Within DFT (PBEsol), Ca2GaSn (Amm2, no. 38) is found to have a density of states within about 0.4 eV of the Fermi energy of 0.395 states/eV per atom.
Within DFT-LDA, Ti2Fe4SnC (P4/mmm) is found to have a density of states within about 0.4 eV of the Fermi energy of 0.582 states/eV per atom.
Within rVV10, SrRh2 (Fd-3m) is found to have a density of states within about 0.4 eV of the Fermi energy of 1.218 states/eV per atom.
A neutral H interstitial in Ta3Ti (Fm-3m) (32-atom cell) was studied in DFT (PBE) (remark: doubtful: the result may have an error that comes from the set-up or the analysis), where its density of states within about 0.4 eV of the Fermi energy equals 1.502 states/eV per atom.
Al4Hf2C5 (R-3m, no. 166) was studied in MS2, where its density of states within about 0.4 eV of the Fermi energy equals 0.136 states/eV per atom.
TiMo3N4 (P63/mmc) was studied in DFT (PBEsol), where its density of states within about 0.4 eV of the Fermi energy equals 0.449 states/eV per atom.
fcc Ni was studied in DFT (PBEsol), where its density of states within about 0.4 eV of the Fermi energy equals 1.509 states/eV per atom, its spin polarization near the Fermi level equals -66.70 %, its G_Hill equals 110.6 GPa, its VRH Young's modulus equals 286.1 GPa, its elastic constant C11 equals 323.3 GPa and its elastic constant C12 equals 184.3 GPa. In the lab, Ni (Fm-3m) shows a shear modulus of 79 GPa (fcc, commercial purity), a Young's modulus of 207 GPa (fcc, average), a C11 of 246.5 GPa (single crystal, 293 K, adiabatic) and a C12 of 154.9 GPa (fcc, 298 K).
TiTaRuCo (P4mm, no. 99) was studied in DFT (PBEsol), where its density of states within about 0.4 eV of the Fermi energy equals 0.902 states/eV per atom, its spin polarization near the Fermi level equals 2.80 %, its G_Hill equals 73.36 GPa, its VRH Young's modulus equals 197.6 GPa, its elastic constant C11 equals 314.9 GPa and its elastic constant C12 equals 154.3 GPa.